r²SCAN predicts that Ga- and Nb-codoped o-ZrO2 (Pca2₁), Ga at 6.25% and Nb at 6.25% of the cation sublattice (σ = 0, single SQS configuration, Zr28Ga2Nb2O64) (remark: not checked against measurements) has a mean high-frequency relative permittivity of 5.08.
r²SCAN gives Ba-Ta co-doped m-ZrO2 (P21/c), 3.12 cat% Ba and 6.25 cat% Ta (σ = 0, single SQS configuration, Zr29Ta2BaO64) (remark: not checked against measurements) a mean high-frequency relative permittivity of 4.91.
r²SCAN predicts that polar orthorhombic (Pca21) Hf0.5Zr0.5O2 with La on 6.25% of the cation sites and P on 6.25% of the cation sites (stress-free, one quasi-random Hf14Zr14La2P2O64 cell) (remark: not checked against measurements; the polar phase is strongly distorted; a more distorted form of the stress-free polar phase is lower) has a mean high-frequency relative permittivity of 4.68.
HSE predicts that Ga-Ta co-doped m-Hf0.5Zr0.5O2 (P21/c), 6.25 cat% Ga and 6.25 cat% Ta (σ = 0, single SQS configuration, Hf14Zr14Ga2Ta2O64) (remark: not checked against measurements) has a mean high-frequency relative permittivity of 4.41.
r²SCAN+rVV10 predicts that Y/Ta co-doped tetragonal HfO2 (P42/nmc) with 6.25% Y and 6.25% Ta on the cation sites (σ = 0, single SQS configuration, Hf28Y2Ta2O64) (remark: not checked against measurements; the tetragonal cell is distorted, and is tetragonal only on average) has a mean high-frequency relative permittivity of 4.76.
r²SCAN predicts that the P21/c monoclinic phase of HfO2 with Cd dopants at 3.12% of cation sites and charge-neutralizing O vacancies at 1.56% of sites (σ = 0, single SQS configuration, Hf31CdO63) (remark: not checked against measurements) has a mean high-frequency relative permittivity of 4.52.
r²SCAN+rVV10 predicts that the P21/c monoclinic phase of Hf0.5Zr0.5O2 with Al dopants at 12.5% of cation sites and charge-neutralizing O vacancies at 3.12% of sites (σ = 0, single SQS configuration, Hf14Zr14Al4O62) (remark: not checked against measurements) has a mean high-frequency relative permittivity of 4.54.
LDA predicts that P42/nmc tetragonal Hf0.5Zr0.5O2, La on 6.25% of cation sites, compensating O vacancies on 1.56% of O sites (film constrained in plane to the (111) net of the polar phase, biaxially strained by +3%, own lowest-energy orientation, alloy modeled by one Hf15Zr15La2O63 SQS) (remark: not checked against measurements; the tetragonal cell is distorted, and is tetragonal only on average) has a mean high-frequency relative permittivity of 5.28.